Simulation summary

r²SCAN+rVV10 predicts that β-Si3N4(10-10) with 4.5 NH2 and 4.5 NH per nm², after replacing 3.0 NH2 per nm² by F (1.32 nm² cell) (remark: from a provisional projection) has a mean ICOHP of the intact back bonds to N before the modification (surface Si bonded to 1 F of the added atoms) of -8.15 eV and a mean ICOHP of the intact back bonds to N after the modification (surface Si bonded to 1 F of the added atoms) of -8.49 eV.
r²SCAN+rVV10 gives initially bare GaN(10-10), after replacing 2 N by 3 O at 4.1 places per nm² (0.99 nm² cell) (remark: from a provisional projection) a mean ICOHP of the intact back bonds to N before the modification (surface Ga bonded to 2 O of the added atoms) of -5.70 eV and a mean ICOHP of the intact back bonds to N after the modification (surface Ga bonded to 2 O of the added atoms) of -6.12 eV.
r²SCAN+rVV10 gives initially bare ZrN(100), after adsorbing 2.4 S per nm² (0.84 nm² cell) (remark: from a provisional projection) a mean ICOHP of the intact back bonds to N before the modification (surface Zr bonded to 1 S of the added atoms) of -3.69 eV and a mean ICOHP of the intact back bonds to N after the modification (surface Zr bonded to 1 S of the added atoms) of -3.08 eV.